At the r2SCAN+rVV10 level, orthorhombic Na2Tl2SiSe4 [P2_12_12] shows a net spin moment of 0.0 μB per atom.
At the DFT (PBEsol) level, HfH [P42/mmc] shows a net spin moment of 0.0 μB per atom.
At the r2SCAN meta-GGA level, tetragonal Y4AsSe3 [I4/mmm] shows a net spin moment of 0.0 μB per atom.
According to r2SCAN meta-GGA, rhombohedral ReOs3Si3P [R3] has a net spin moment of 0.0 μB per atom.